First-principles data

[SCAN] SrAs2Se3S in P1, P1 order with 59% unlike pairs (remark: doubtful: it includes the strain energy of another functional's geometry): relative energy vs. the P1 ordering with 54% heteroatomic pairs = 20.41 meV atom⁻¹
[SCAN] Si4AsN3O2 in P1, P1 order with 42% unlike pairs (remark: doubtful: it includes the strain energy of another functional's geometry): relative energy vs. the P1 ordering with 54% heteroatomic pairs = -27.01 meV atom⁻¹